{"formula": "monoclinic SnAg2BaS2Se2", "sg": "#5", "case": "biaxially strained by -1% in the (001) plane", "xc": "DFT-r2SCAN", "strain energy [meV/atom]": 0.856, "average in-plane stress (tensile positive) [GPa]": -0.516}
{"formula": "rhombohedral ordered Hg0.75Zn0.25Se", "sg": "#160", "case": "biaxially strained by -1% in the (11-20) plane", "xc": "r2SCAN+D4", "strain energy [meV/atom]": 1.365, "average in-plane stress (tensile positive) [GPa]": -0.796}
{"formula": "AuPS2", "sg": "Pm", "case": "+2% biaxial strain in the (100) plane, other dimensions held", "xc": "vdW-DF2", "strain energy [meV/atom]": 6.102, "average in-plane stress (tensile positive) [GPa]": 1.938}
{"formula": "double perovskite Sr2AlTaO6", "sg": "Fm-3m", "case": "+2.4% uniaxial strain along [001]", "xc": "DFT (LDA)", "strain energy [meV/atom]": 5.398, "uniaxial normal stress (compression negative) [GPa]": 6.091}
{"formula": "rhombohedral ordered Sn0.3Ge0.1Si0.6", "sg": "#160", "case": "shear strain of +3.38% between the [0001] and [11-20] directions", "xc": "DFT-r2SCAN", "strain energy [meV/atom]": 3.799, "stress in shear [GPa]": 1.468}
{"formula": "cubic AlCa3O", "sg": "#221", "case": "uniaxially strained by +1% along [110]", "xc": "HSE03", "remark": "doubtful: the k-mesh, or the interpolation on it, may be too coarse", "strain energy [meV/atom]": 0.757, "uniaxial normal stress (compression negative) [GPa]": 1.036}
{"formula": "AuAgCl6", "sg": "P312", "case": "+3.38% shear strain between [0001] and [1-100]", "xc": "DFT (LDA)", "strain energy [meV/atom]": 1.121, "stress in shear [GPa]": 0.487}
{"formula": "wurtzite GaAs", "sg": "P63mc", "case": "+2.25% shear strain between [0001] and [11-20]", "xc": "DFT-PBEsol", "strain energy [meV/atom]": 1.232, "stress in shear [GPa]": 0.774}
{"formula": "orthorhombic chromium tetraboride", "sg": "#71", "case": "uniaxially strained by -1.6% along [100]", "xc": "MACE-MPA-0 (machine-learned potential)", "strain energy [meV/atom]": 2.564, "uniaxial normal stress (compression negative) [GPa]": -6.874}
{"formula": "tetragonal In2BP3", "sg": "#119", "case": "uniaxially strained by +3% along [001]", "xc": "TPSS", "strain energy [meV/atom]": 6.146, "uniaxial normal stress (compression negative) [GPa]": 3.367}
{"formula": "rhombohedral SnPb4S4Se", "sg": "#166", "case": "biaxially strained by -1% in the (0001) plane", "xc": "DFT-r2SCAN", "strain energy [meV/atom]": 1.388, "average in-plane stress (tensile positive) [GPa]": -0.837}
{"formula": "alpha-magnesium dichloride", "case": "shear strain of +1.8% between the [1-100] and [11-20] directions", "xc": "PBEsol+D3", "strain energy [meV/atom]": 0.577, "stress in shear [GPa]": 0.489}